Calculated properties

1. trigonal YScAlN<sub>3</sub> (No. 156), +2% uniaxial strain along [0001]: DFT-PBEsol (remark: doubtful: the gap is so narrow that the bands may be inverted) orientationally averaged effective hole mass (harmonic average) 0.424 m_0
2. triclinic SrCaI<sub>2</sub>Br<sub>2</sub> (No. 2): DFT-PBEsol orientationally averaged effective hole mass (harmonic average) 1.207 m_0, Voigt–Reuss–Hill shear modulus 9.54 GPa, VRH Young's modulus 25.33 GPa, Poisson's ratio ν<sub>H</sub> in the Hill approximation 0.327, longitudinal sound velocity v<sub>l</sub> (polycrystalline) 2.930 km s⁻¹